First-principles data

An Al-for-B substitution (3-fold site) in Nb$_3$B$_4$ (space group C2/m, No. 12) (1 in 20) was studied in BEEF-vdW (remark: doubtful: it includes the strain energy of another functional's geometry), where its energy of substitution equals 3.33 eV.